DFT results

compound, symmetry, system, functional, density of states within about 0.2 eV of the Fermi energy [states/eV per atom], longitudinal stress in uniaxial tension (+) or compression (−) [GPa]
Ti3ReNi2, P4/mmm, -3% uniaxial strain along [100], DFT (PBEsol), 1.009, -6.586